Computed values

Formula & Symmetry & Theory & Result \\
\hline
AlNi$_2$Nd$_2$ & Immm, No. 71 & r2SCAN meta-GGA & ΔH$_f$ -0.42 eV per atom \\
Cd$_5$CaCl$_{12}$ & C2/m, No. 12 & r2SCAN+rVV10 & NN Cd–Cl separation 2.64 Å; NN Ca–Cl separation 2.73 Å \\
ZnBa$_2$F$_7$ & C2/c, No. 15 & r2SCAN meta-GGA & NN Zn–F separation 1.86 Å; NN Ba–F separation 2.61 Å \\
In$_3$NiMg$_2$ & Cmcm, No. 63 & r2SCAN meta-GGA & NN Ni–In separation 2.53 Å; NN Mg–Ni separation 2.63 Å \\
Bi$_2$Pd$_6$Sr$_3$Sb & P$\bar{3}$m1, No. 164 & r2SCAN meta-GGA & compression modulus 48 GPa \\
SnPt$_4$ & I4/m, No. 87 & r2SCAN meta-GGA & reflectivity (450 nm) 51 %; reflectivity (550 nm) 60 %; reflectivity (633 nm) 62 %; reflectivity (650 nm) 62 % \\
RhLaH$_4$ & Immm, No. 71 & r2SCAN shifted to the HSE06 gap & n(0) 3.10; electronic dielectric constant 9.61; refractive index at 589 nm 3.03; long-wavelength Δn 0.929; optical anisotropy Δn (589 nm) 0.497; energy at which direct absorption first reaches 1 per micrometre 1.19 eV \\
CoEuN$_3$ & C2/m, No. 12 & HSE06 hybrid DFT & computed electronic band gap 1.33 eV \\
Ge$_2$SeS & Pmc2$_1$, No. 26 & r2SCAN+rVV10 & shear modulus G 22.1 GPa; E-modulus 53.1 GPa; ν 0.20; density 4.75 g/cc; K 26.0 GPa; elastic anisotropy (universal index) 1.5 \\
MoNa$_3$O$_3$F$_3$ & R3, No. 146 & r2SCAN meta-GGA & magnitude of e²qQ/h at the O site 1.18 MHz; highest O NQR frequency 0.340 MHz; EFG V$_{zz}$ (F) 6.81 ×10²¹ V/m²; electric field gradient asymmetry η at the fluorine nucleus 0.07 \\
Co$_3$Cu$_2$O$_8$ & P$\bar{1}$, No. 2 & r2SCAN+U & atomic volume 9.0 Å^3/atom \\
RbPCl4 & C2/m & r2SCAN+rVV10 & ΔH$_f$ -1.28 eV per atom \\